revPBE gives VTiGeSi<sub>3</sub> (C2) a calculated E<sub>g</sub> of 0.00 eV.
PBEsol+SOC gives SnGe<sub>2</sub>Si<sub>5</sub> (P3m1) (biaxial ε<sub>∥</sub> = -0.8%, (0001) plane) a calculated E<sub>g</sub> of 0.00 eV.
CHGNet 0.3.0 (machine-learned potential) predicts that CrMoN<sub>2</sub> (P6<sub>3</sub>/mmc) (+3.6% (0001) biaxial strain, out-of-plane dimension fixed) has a strain energy of 37.51 meV per atom and a half-trace of the in-plane stress tensor (compression negative) of 14.30 GPa.
DFT (r2SCAN) predicts that cubic Laves phase CaPd<sub>2</sub> (at p = 1.5 GPa) has an electronic DOS in a window of about ±0.2 eV centered on the Fermi energy of 0.504 states/eV per atom.